Computed values

the gas-phase dissociation SbOF2⁺ → SbF2 + O⁺ by ωB97M-V//ωB97X-D3(BJ) (remark: not checked against measurements; a ground state's spin is unsure) => dissociation energy at 0 K 5.82 eV
Si-atom loss from Si(NH2)⁻ to give NH2⁻ in the gas phase by ωB97M-V//ωB97X-D3(BJ) (remark: not checked against measurements; a ground state's spin is unsure; the ion is at best metastable) => dissociation energy at 0 K 3.69 eV